First-principles data

BiSb5Tl6 [P-4m2, No. 115], -3% uniaxial strain along [100]
functional: SevenNet-0 (machine-learned potential)
ΔE vs. the undeformed cell: 2.272 meV atom⁻¹
longitudinal stress in uniaxial tension (+) or compression (−): -0.583 GPa

AlGaIn5N7 [R3m, No. 160], -2.4% biaxial strain in the (0001) plane
functional: GFN1-xTB (tight binding)
ΔE vs. the undeformed cell: 8.803 meV atom⁻¹
direction-averaged in-plane stress σ_ip (positive for tension): -3.686 GPa

ordered Hf0.5Ti0.5O2 [Pc, No. 7], -1% biaxial strain in the (010) plane
functional: PBEsol
ΔE vs. the undeformed cell: 3.123 meV atom⁻¹
direction-averaged in-plane stress σ_ip (positive for tension): -4.511 GPa

Co7Ge7PtSi [Cm, No. 8], -1% biaxial strain in the (010) plane
functional: PBEsol
ΔE vs. the undeformed cell: 1.601 meV atom⁻¹
direction-averaged in-plane stress σ_ip (positive for tension): -1.845 GPa